Simulation summary

Formula & Case & Theory & Remark & Result \\
\hline
bare (100)-oriented silicon surface with asymmetric dimers in a primitive (2×2) pattern & O atom (bonded to C and Al, and to Si of the surface) of intact adsorbed AlMe2(OiPr), at a coverage of 0.85/nm² & r²SCAN ΔSCF on r²SCAN+rVV10 geometries & not checked against measurements; at best metastable, as a reacted form is lower & ΔE$_{B}$(O 1s) relative to gas-phase Al(CH3)2(OiPr) (O bonded to C and Al) 0.80 eV; initial-state part of the O 1s shift (relative to O bonded to C and Al in gaseous AlMe2(OiPr)) 2.84 eV; final-state (screening) part of the O 1s shift (relative to O bonded to C and Al in gaseous AlMe2(OiPr)) -2.04 eV \\
hydrogen interstitial in a-InGaZnO$_{4}$ & charge state q = +1, hydroxyl with r(O–Ga) = 1.93, 1.95 Å and r(H···O) = 2.25 Å to the next O & r²SCAN & a learned potential made the glass; this method's wavenumbers just missed their lab check & ν_O-H (harmonic) 3531 cm-1; O–H bond length 0.978 Å; net atomic charge of H from Bader analysis 0.62 e \\
hexagonal GaN & interstitial titanium, charge +3, spin 1/2, about Cs symmetry, nucleus: Ga with 4 N at 1.93 to 2.10 Å, 6.31 Å from the atom with the most spin & HSE06 & rough, as it's sensitive to the k-mesh; the isotropic part lacks core polarization & smallest-magnitude principal value of the ⁶⁹Ga hyperfine tensor 4.18 MHz; ⁶⁹Ga A-tensor eigenvalue of intermediate magnitude 4.18 MHz; largest-magnitude principal value of the ⁶⁹Ga hyperfine tensor 5.55 MHz \\
gaseous WOS⁻ & anion of: oxosulfidotungsten & ωB97M-V//ωB97X-D3(BJ) & - & spin multiplicity of the ground state 4 \\